{"compound": "bare Mo(110) surface", "system": "reaction Hf(NMe2)4 → Hf(NMe2)3* + NMe2* (Hf(NMe2)4 = tetrakis(dimethylamido)hafnium) at a full inhibitor layer of ethanol (bound by EtOH → C2H5O* + ½ H2; 5.9 per nm²), less one molecule per cell,, 1.54 nm² periodic slab model", "method": "optB88-vdW//r2SCAN+rVV10", "remark": "not checked against measurements; a product has no bond to the surface, and might desorb; the inhibitors move aside, over an unknown barrier; the reference layer relaxed to a lower form", "reaction energy (from the separated reactants to the adsorbed products) [eV]": 1.19}
{"compound": "amorphous SiO2 with 4.1 OH per nm²", "system": "F atom (in FXe; bonded to Xe) of reacted XeF2 (split into FXe (on O) and F (on Si)), coverage 0.69 per nm²", "method": "r2SCAN on r2SCAN+rVV10 geometries", "remark": "one small patch, and a learned potential made the glass; the surface is metastable, as it has a lower form; other products may be lower; less sure, as electrons probably drifted into a level that the hole pulls down", "Bader charge of F (with the core hole, counting its charge) [e]": 0.04, "adsorbate's gain of Bader electrons with the core hole (which overstates the charge transfer)": 0.39}
{"compound": "ordered Hf0.5Zr0.5O2", "space_group": "Pc, #7", "system": "Co replacing Hf, spin magnetic moments of 2 and 3 μB in charge states +1 and 0, respectively, metastable in charge state 0", "method": "HSE06", "remark": "the same atoms are lower as another defect; the host also self-traps holes; such energies were too low in their lab check", "vertical photoionization energy (hole release from charge +1) [eV]": 2.24}
{"compound": "the reaction CH2C(O)CHCO* + O* → CHC(O)CHCO* + OH* on Ru(10-11)", "method": "RPBE//rev-vdW-DF2", "activation barrier from the separately adsorbed reactants [eV]": 1.78}
{"compound": "amorphous HfO2 with 6.7 OH per nm²", "system": "tetrakis(dimethylamido)hafnium adsorbed on a full inhibitor layer of acetylacetone (enol) (bound by Hacac + OH* → C5H7O2* + H2O; 3.3 per nm²), less one molecule per cell,, 1.19 nm² cell, gas at 10 Pa", "method": "transition-state theory on optB88-vdW//r2SCAN+rVV10", "remark": "not checked against measurements; one patch of a glass that a learned potential made; with estimated vibrations", "log10 of the equilibrium fractional coverage by the intact molecule, ignoring reactions (250 °C)": -6.5}
{"compound": "DB_Si (Si2O back-bond configuration) with added F near the SiO2/Si(001) interface", "system": "depth in Si = 1.3 Å, relative to interface 1", "method": "HSE06", "remark": "one site in one model; shallow levels aren't counted; a lower structure may be missing", "stable charge across the gap of Si [e]": 0.00}
{"compound": "one arsenic atom incorporated on the aluminum sublattice of RuAl at 4.2 Å below the Al/Ru-terminated (110) face", "method": "rev-vdW-DF2", "remark": "this method missed its lab check on pure metals", "substitution energy (As taken from gaseous AsH3 minus 3/2 H2, Al returned to solid Al) [eV]": -0.21}
{"compound": "AlN (aluminum nitride)", "system": "Fe replacing Al", "method": "DD-RSH-CAM", "distance from the Fe atom to its nearest neighbour, N (charge +1) [Å]": 1.93, "displacement of the Fe atom from the lattice site (charge +1) [Å]": 0.06, "distance from the Fe atom to its nearest neighbour, N (charge 0) [Å]": 1.96, "displacement of the Fe atom from the lattice site (charge 0) [Å]": 0.01, "distance from the Fe atom to its nearest neighbour, N (charge -1) [Å]": 2.04, "displacement of the Fe atom from the lattice site (charge -1) [Å]": 0.02}
{"compound": "Pca2_1 ZrO2 (001) slab in vacuum (2 cation layers)", "system": "[001] polar axis, fluorine replacing oxygen 2 for 1, 2 O replaced per 27 Å² on each face, face polarity from the unrelaxed cut", "method": "one-shot HSE06 on r2SCAN+rVV10 orbitals and geometries", "remark": "not checked against measurements; the film left that phase as it relaxed, and what it became depends on the search; the k-mesh can miss a band edge", "ionisation energy (polarization's positive face) [eV]": 8.74, "ionisation energy (polarization's negative face) [eV]": 8.75, "electron affinity (polarization's positive face) [eV]": 2.72, "electron affinity (polarization's negative face) [eV]": 2.72, "calculated band gap (counting any surface states) [eV]": 6.0}
{"compound": "Hf(OEt)4 adsorbed on Si(100)-(2×1), with one Cl on each dimer atom", "system": "molecular adsorption, coverage 0.42 nm⁻²", "method": "RPBE-D3//r2SCAN+rVV10", "remark": "not checked against measurements; counts from the monomer, though the vapour can be largely dimers; at best metastable, as a reacted form is lower in r2SCAN+rVV10", "adsorption energy (negative if bound) [eV]": -0.58}
{"compound": "gas-phase dissociation WCl5(OMe2) → WCl5 + Me2O", "method": "r2SCAN-D4//ωB97X-D3(BJ)", "remark": "not checked against measurements", "bond dissociation energy at 0 K [eV]": 0.79}
{"compound": "bare TiN(100)", "system": "reaction HCOOH → CHO2* + H* (by C-H scission, on the surface's metal atoms), 1.16 nm² cell", "method": "r2SCAN+rVV10", "remark": "this method missed its lab check on barriers", "activation barrier (from the adsorbed state) [eV]": 1.07, "transition-state energy (relative to the separated reactants) [eV]": -0.10}
{"compound": "TaSi2 (tantalum disilicide)", "space_group": "P6_222, #180", "system": "Mo replacing Si, chemical potentials bounded by the elemental phases or spontaneous vacancy formation, competing compounds not considered", "method": "PBEsol on r2SCAN geometries", "remark": "not checked against measurements", "solution energy (Ta-rich, Mo from bulk Mo) [eV]": 1.59, "solution energy (Si-rich, Mo from bulk Mo) [eV]": 2.46}
{"compound": "gaseous [InF3]2", "system": "name: indium trifluoride dimer", "method": "ωB97M-V without VV10//ωB97X-D3(BJ)", "dipole moment [D]": 0.00}
{"compound": "Cu7Cd4As", "space_group": "Pnnm, #58", "system": "r2SCAN-relaxed structure, c < a < b", "method": "HSE06", "ballistic conductance per area (across the (001) plane) [×10¹⁵ S/m²]": 0.409, "ballistic conductance per area (across the (100) plane) [×10¹⁵ S/m²]": 0.377, "ballistic conductance per area (across the (010) plane) [×10¹⁵ S/m²]": 0.417, "ballistic conductance per area (across the (110) plane) [×10¹⁵ S/m²]": 0.393, "ballistic conductance per area (across the (101) plane) [×10¹⁵ S/m²]": 0.400, "ballistic conductance per area (across the (011) plane) [×10¹⁵ S/m²]": 0.419}
{"compound": "first transition state in the aqueous cleavage of the P-F bond of [PH(O)2-F]⁻ by acid hydrolysis with H3O⁺", "system": "3 further explicit waters, etchant at 1 mol/L, associative path; at this point: P-O forms and H transfer", "method": "B3LYP-D4/C-PCM", "P-F distance (bond to the leaving group) [Å]": 1.724, "magnitude of the imaginary frequency [cm-1]": 649, "P-O distance (forming bond) [Å]": 1.841, "angle between the forming bond and the bond to the leaving group [degrees]": 169}
{"compound": "gas-phase dissociative ionization e⁻ + CoCp(CO)(NH3) → CoCp(NH3)⁺ + CO + 2 e⁻", "method": "B2GP-PLYP-D3(BJ)//ωB97X-D3(BJ)", "remark": "not checked against measurements; a ground state's spin is unsure; spin-contaminated", "thermochemical threshold energy at 0 K [eV]": 6.69}
{"compound": "ZnO (zinc(II) oxide)", "system": "Ni replacing Zn, defect density 1e20 cm-3, +1 charge state, 3 unpaired spins, 300 K, BTE-RTA, electron-phonon scattering not included", "method": "r2SCAN + T-matrix and Boltzmann transport", "remark": "this method missed its lab check on dopants that give free carriers; the defect's scattering is probably a little low; leaves out scattering by the defect's spin or reorientation", "phonon frequency (below which 50% of the heat is carried) [THz]": 2.2, "phonon mean free path (below which 50% of the heat is carried) [nm]": 120}
{"compound": "heavily phosphorus-doped germanium (Fd-3m, 3.12% of sites substituted, 1.4×10²¹ cm⁻³)", "system": "non-SOC calculation, ordered array of neutral impurities, host at its undoped r2SCAN lattice constants, conduction band edge defined at L", "method": "r²SCAN", "remark": "not checked against measurements", "dopant scattering potential for electrons (rms matrix element times cell volume, between states 1.11 Å⁻¹ apart and 0.03 eV from the band edge) [eV Å³]": 47}
{"compound": "adsorbed Ge atom on suspended monolayer GeS with the puckered, black-phosphorus-like structure", "method": "rev-vdW-DF2", "remark": "such values missed their lab check", "transition level above valence band (+2/+1) [eV]": -0.10, "transition level below conduction band (+2/+1) [eV]": 1.76, "transition level relative to the vacuum level (+2/+1) [eV]": -5.26, "transition level above valence band (+1/0) [eV]": 0.44, "transition level below conduction band (+1/0) [eV]": 1.22, "transition level relative to the vacuum level (+1/0) [eV]": -4.72}
{"compound": "α-aluminium oxide", "space_group": "R-3c, #167", "system": "P replacing Al, charge +1, spin 1/2, about C3 symmetry, nucleus: Al with 6 O at 1.82 to 2.11 Å, 3.42 Å from the atom with the most spin, mean of 3 alike", "method": "HSE06", "remark": "this charge is never the stable one; the isotropic part lacks core polarization", "principal ²⁷Al hyperfine value (smallest in size) [MHz]": 4.56, "principal ²⁷Al hyperfine value (middle in size) [MHz]": 4.66, "principal ²⁷Al hyperfine value (largest in size) [MHz]": 6.94}
{"compound": "BaHg", "space_group": "Pm-3m, #221", "method": "RPBE + Boltzmann transport with electron-phonon scattering", "remark": "the same calculation in r2SCAN missed its lab check", "phonon-limited resistivity at 295 K [μΩ cm]": 25.8, "electron mean free path at 295 K, as ρλ over the phonon-limited resistivity [nm]": 6.27}
{"compound": "NiSi(111) slab with one Ti atom substituted at the Si site 2.5 Å below its Ni/Si-terminated surface", "system": "cell edges b₀ < a₀ < c₀", "method": "rev-vdW-DF2", "height of Ti above the clean surface's top atoms [Å]": -2.06, "displacement of Ti from the lattice site [Å]": 0.46, "distance from Ti to the nearest Ni [Å]": 2.32, "distance from Ti to the nearest Si [Å]": 2.78, "Bader charge of Ti [e]": 1.31, "largest displacement of a host atom [Å]": 0.57}
{"compound": "SiC (silicon carbide)", "space_group": "F-43m, #216", "system": "intrinsic stacking fault (ISF) on (111), repeat distance 50 Å", "method": "TASK on r2SCAN geometries", "remark": "not checked against measurements; a shift away from the gap comes only from the repetition; not converged with the faults' spacing", "calculated band gap narrowing [eV]": 0.043, "valence band edge relative to the perfect crystal's [eV]": 0.069, "conduction band edge relative to the perfect crystal's [eV]": 0.026}
{"compound": "isolated neutral Co–Ag atom pair", "system": "lowest-energy electronic solution found, classical scattering integral over the repulsive part of the pair potential, Ag impact on Co at rest, energy as E_lab", "method": "scalar-relativistic r2SCAN", "remark": "not checked against measurements", "nuclear stopping cross section (at 283 eV) [eV Å²]": 531, "nuclear stopping cross section (at 849 eV) [eV Å²]": 991, "nuclear stopping cross section (at 2830 eV) [eV Å²]": 1820, "nuclear stopping cross section (at 8491 eV) [eV Å²]": 2970}
{"compound": "Si2N2O (amorphous)", "system": "reaction Si-N + H2 → Si-H + H-N of one molecule with one Si-N bond, min. found across such bonds", "method": "rev-vdW-DF2 on r2SCAN+rVV10 geometries", "remark": "the same calculation in r2SCAN+rVV10 missed its lab check on reaction energies; a learned potential made the glass", "reaction energy (from the free gas and the empty glass, negative if favourable) [eV]": -0.43}
{"compound": "Pca2₁ Hf0.5Zr0.5O2 with 3.12% Sr on cation sites, compensated by vacancies on 1.56% of O sites", "system": "(001) film, εxx = εyy = +1%, single SQS cell (Zr16Hf15SrO63)", "method": "LDA", "remark": "not checked against measurements", "lattice constant a [Å]": 5.259, "lattice constant b [Å]": 5.053, "lattice constant c [Å]": 5.004}
{"compound": "gas-phase ion-pair formation e⁻ + Fe(CO)3(CNMe) → Fe(CO)3⁺ + CNMe⁻ (as loosely held pieces) + e⁻", "system": "CNMe: methyl isocyanide", "method": "ωB97M-V//ωB97X-D3(BJ)", "remark": "not checked against measurements; far from the other functionals; a ground state's spin is unsure", "thermochemical threshold energy at 0 K [eV]": 8.39}
{"compound": "splitting of Co(CO)2(NO)(N2)⁺ in vacuum into neutral Co(CO)2(NO) and the N2 cation", "method": "ωB97M-V//ωB97X-D3(BJ)", "remark": "not checked against measurements; spin-contaminated", "dissociation energy at 0 K [eV]": 9.13}
{"compound": "aqueous-phase Si–O bond cleavage by H2O, aided by H3PO4, in the SiO_xN_y model cluster Si(NH2)3-OSiH3", "system": "explicit solvation by 3 further H2O, 1 mol dm⁻³ etchant, by an associative mechanism", "method": "LC-ωPBE-D3(BJ)/SMD//B3LYP-D4", "remark": "this method missed its lab check; the change with temperature is unreliable; probably overstates the barrier, as another protonated group would leave first", "log10 of the Eyring rate per bond in s⁻¹ (80 °C, 1 mol/L of etchant)": -2.3, "log10 of the Eyring rate per bond in s⁻¹ (160 °C, 1 mol/L of etchant)": 0.4}
{"compound": "aqueous acid–base equilibrium [SbCl2(OH)(H2O)] ⇌ H⁺ + [SbCl2(OH)2]⁻", "method": "ωB97M-V/SMD//B3LYP-D4 with 12 explicit outer waters plus a DLPNO-CCSD(T) correction found without them", "remark": "the same calculation in ωB97M-V/SMD missed its lab check; the method's mean absolute error on like measurements is 1.9 log units", "pKa at 25 °C": 1.4}
{"compound": "oxidative addition reaction Co(CH2CHCH2)(CO)2 + H2O → CoH(CH2CHCH2)(OH)(CO)2 in the gas phase", "method": "PW6B95-D3(BJ)//ωB97X-D3(BJ)", "remark": "the same calculation in ωB97M-V missed its lab check on transition metals' reaction enthalpies; a species has a lower, rearranged form", "reaction enthalpy at 298 K [kJ/mol]": 98.1}